Calculated properties

Within rev-vdW-DF2, atomic boron occupying a subsurface interstice of the stepped Rh(211) facet (B areal density 1.4 nm⁻², energetically preferred site between 2.15 and 4.3 Å deep) is found to have a vertical offset of B above the highest atoms of the clean substrate of -3.71 Å, a nearest-neighbor B–Rh distance of 2.03 Å and a Bader effective charge of B of 0.34 e.